crystal & space group & system & theory & remark & smallest-magnitude principal value of the ²⁷Al hyperfine tensor [MHz] & intermediate-magnitude principal component of A(²⁷Al) [MHz] & aluminum-27 A-tensor principal value with the largest magnitude [MHz] \\
\hline
aluminium nitride & - & Sc-Ti pair (Sc$_{Al}$–Ti$_{Al}$), charge 0, spin 1/2, about Cs symmetry, nucleus: Al with 4 N at 1.88 to 1.91 Å, 3.02 Å from the atom with the most spin & HSE06 & the isotropic part lacks core polarization & 23.7 & 24.5 & 27.4 \\
C-type yttrium sesquioxide & - & Al-Al pair (Al$_{Y}$–Al$_{Y}$), charge +1, spin 1/2, on the Y site with 6 O at a mean 2.28 Å and the Y site with 6 O at a mean 2.28 Å, about C1 symmetry, nucleus: Al with 4 O at 1.82 to 1.88 Å, part of the defect, 3.02 Å from the atom with the most spin & HSE06 & a lower, rearranged state exists; the isotropic part lacks core polarization & -3.85 & -4.82 & -5.13 \\
α-aluminum(III) oxide & R$\bar{3}$c & N-Cu pair (N$_{O}$–Cu$_{i}$), charge +2, spin 1, about C1 symmetry, nucleus: Al with 5 O at 1.83 to 1.99 Å and 1 N at 2.03 Å, 3.65 Å from the atom with the most spin & HSE06 & the isotropic part lacks core polarization & 3.79 & 3.96 & 8.85 \\
HfZrO4 & Pc & Al on Hf's site next to N on O's site, polar orthorhombic phase, Hf and Zr in alternate (001) planes, charge -1, spin 1/2, on the O site with 2 Hf and 1 Zr at a mean 2.11 Å, about C1 symmetry, nucleus: Al with 5 O at 1.91 to 2.06 Å and 1 N at 1.97 Å, part of the defect, 1.97 Å from the atom with the most spin & HSE06 & this charge is never the stable one; the isotropic part lacks core polarization & -34.6 & -37.1 & -37.3 \\